Computed values

Crystal & Space group & Method & Density of states at the Fermi energy [per eV per atom] \\
\hline
calcium lanthanum manganese oxide (CaLaMn$_{2}$O$_{6}$) & P2$_{1}$/m & r²SCAN+U & 0.13 \\
palladium rhodium selenide (PdRh$_{2}$Se$_{4}$) & C2/m & DFT (r2SCAN) & 0.52 \\
La-Hf-Zn compound LaHfZn$_{2}$ & P4/mmm & DFT (r2SCAN) & 0.70 \\
strontium copper titanium selenide (Sr$_{2}$CuTiSe$_{5}$) & Cmc2$_{1}$ & DFT (r2SCAN) & 0.45 \\
Ca-Zn-Sn compound Ca$_{5}$Zn$_{2}$Sn & I4/mcm & DFT (r2SCAN) & 0.72 \\
Ca2RhPd3Sn4 & P-4m2 & DFT (r2SCAN) & 0.50 \\
calcium gold aluminum silicide (Ca$_{2}$Au$_{4}$AlSi$_{3}$) & P-4m2 & DFT (r2SCAN) & 0.34 \\
Nb-Mn-Rh compound Nb$_{3}$MnRh$_{4}$ & Pmma & DFT (r2SCAN) & 0.67 \\
Mo-Rh compound MoRh$_{4}$ & I4/m & DFT (r2SCAN) & 1.12 \\
Ta$_{4}$SnC$_{2}$As & P-6m2 & DFT (r2SCAN) & 0.38 \\
manganese ruthenium selenide (Mn$_{2}$RuSe$_{4}$) & C2/m & DFT (r2SCAN) & 0.33 \\
shandite Rh$_{3}$Sn$_{2}$S$_{2}$ & - & DFT (r2SCAN) & 0.53 \\
Y-Cu-Ga compound Y$_{2}$Cu$_{2}$Ga$_{3}$ & C2/m & DFT (r2SCAN) & 0.39 \\
ordered Zr$_{0.75}$Ti$_{0.25}$Au & P4mm & DFT (r2SCAN) & 0.52 \\
Mn-Pt-Au-Zn compound MnPtAuZn & P4mm & DFT (r2SCAN) & 0.27 \\
rock-salt HoS & - & DFT (r2SCAN) & 0.42 \\